First-principles data

r2SCAN with HSE06's shift run on amorphous Sb15Ge13Te48Se24 (remark: a learned potential made the glass) finished: n(1550 nm) = 3.880
r2SCAN with HSE06's shift run on glassy Ge50Si11Te39 (remark: a learned potential made the glass) finished: n(1550 nm) = 4.485
r2SCAN with HSE06's shift run on glassy Ge19Sb49Te32 (remark: a learned potential made the glass) finished: n(1550 nm) = 5.736
r2SCAN with HSE06's shift run on glassy Ge48Se52 (remark: a learned potential made the glass) finished: n(1550 nm) = 3.400
r2SCAN with HSE06's shift run on glassy As40Ge25Se35 (remark: a learned potential made the glass) finished: n(1550 nm) = 3.376
r2SCAN with HSE06's shift run on glassy As5Se7Te88 (remark: a learned potential made the glass) finished: n(1550 nm) = 5.029
r2SCAN with HSE06's shift run on glassy Te0.7Si0.2In0.1 (remark: a learned potential made the glass) finished: n(1550 nm) = 3.318
r2SCAN with HSE06's shift run on glassy Ag10Ge21Se37Si32 (remark: a learned potential made the glass) finished: n(1550 nm) = 3.905
r2SCAN with HSE06's shift run on glassy S26Sb10Sn12Te52 (remark: a learned potential made the glass) finished: n(1550 nm) = 4.609
r2SCAN with HSE06's shift run on glassy Ge27Se73 (remark: a learned potential made the glass) finished: n(1550 nm) = 2.401
r2SCAN with HSE06's shift run on glassy S51Si49 (remark: a learned potential made the glass) finished: n(1550 nm) = 2.277
r2SCAN with HSE06's shift run on amorphous Ge34Se46Te20 (remark: a learned potential made the glass) finished: n(1550 nm) = 2.910
r2SCAN with HSE06's shift run on glassy As22Ge15Se39Te24 (remark: a learned potential made the glass) finished: n(1550 nm) = 3.173
r2SCAN with HSE06's shift run on glassy As5Ge9In5Se81 (remark: a learned potential made the glass) finished: n(1550 nm) = 2.698
r2SCAN with HSE06's shift run on glassy Ge26S25Te49 (remark: a learned potential made the glass) finished: n(1550 nm) = 3.475
r2SCAN with HSE06's shift run on glassy Sb42Te58 (remark: a learned potential made the glass) finished: n(1550 nm) = 4.923